ScLi₂RbP₂ (P3̄m1, trigonal) / DFT (LDA) / calculated direct band gap: 0.759 eV
ordered Hg₀.₈Zn₀.₂S (R3m, rhombohedral) / Stillinger-Weber (force field) / bulk elastic modulus: 77 GPa
Pb₃Ge₂Sn (Imm2, orthorhombic) / DFT-PBEsol / average DOS within approximately ±0.2 eV of the Fermi level: 0.219 states/eV per atom
Au₂Mg₂Cs₂SeS₃ (Cm, monoclinic) / DFT-PBEsol / mean electronic dielectric constant ε∞: 5.097 / static refractive index n(0) averaged over directions: 2.258
InAlTe2 (I4/mcm) / DFT-PBEsol / bulk elastic modulus: 29 GPa
ZnSnSe₂ (R3m, rhombohedral) / r²SCAN0 / calculated direct band gap: 1.883 eV
ZnBeMgTe₃ (P3m1, trigonal) / hybrid DFT (HSE06) / volume per atom: 28.2 Å³/atom
W₂Pd₂TiHf (Imm2, orthorhombic) / TASK / average DOS within approximately ±0.2 eV of the Fermi level: 0.876 states/eV per atom